DFT results

crystal	space group	theory	result
NaLi5Ba3Fe3Al3As8P	No. 59	PBEsol	volumetric mass density 4.81 g cm⁻³; signed distance to the hull of all other phases (positive above) 69 meV atom⁻¹; DOS at EF 0.28 per eV per atom
copper niobium oxide (Cu2NbO3)	No. 1	r2SCAN	volumetric mass density 5.62 g cm⁻³; signed distance to the hull of all other phases (positive above) 38 meV atom⁻¹; atomisation energy per atom 5.57 eV per atom; DOS at EF 0.05 per eV per atom